compound, space group, system, theory, remark, result
hafnium tin sulfide HfSnS4, "P-3m1, no. 164", "neutral Hf vacancy, 36-atom supercell, elemental reference states", DFT (LDA), doubtful: it includes the strain energy of another functional's geometry, defect formation enthalpy ΔHf 7.22 eV
Ge3Bi12SiTe20, "P31m, no. 157", -, DFT-HSE06, -, computed largest eigenvalue gap in the neighborhood of the Fermi level 0.436 eV; computed energy separation between the highest filled and lowest empty states 0.000 eV
hafnium tantalum boride HfTaB4, "P6/mmm, no. 191", "neutral antisite Ta on the Hf sublattice, 54-atom supercell, elemental reference states", DFT-HSE06, doubtful: it includes the strain energy of another functional's geometry, defect formation enthalpy ΔHf 1.24 eV
calcium cobalt oxide Ca5CoO6, "C2/m, no. 12", "neutral native Ca interstitial, supercell of 36 atoms", GW (G0W0@r²SCAN), -, computed energy separation between the highest filled and lowest empty states 2.199 eV
TiBiAl2O6, R3, "neutral Ti vacancy, 40-atom cell", r²SCAN+D3(BJ), -, N(E) within ~0.4 eV of EF 0.000 states/eV per atom; M_tot per cell 0.000 Bohr magnetons; largest atomic spin magnetic moment 0.000 Bohr magnetons
BeZnSe2, Pmc21, -, DFT-HSE06, -, unit-cell parameter a 3.806 angstrom; unit-cell parameter b 6.660 angstrom; unit-cell edge length c 6.296 angstrom
gadolinium gold silicide GdAu2Si2, "I4/mmm, no. 139", "(100) surface plane, film 8.5 angstroms in thickness", DFT-r2SCAN, -, vacuum work function 4.43 eV
ZnGeWO6, "P-31c, no. 163", -, DFT-PBEsol, -, bulk modulus 217 GPa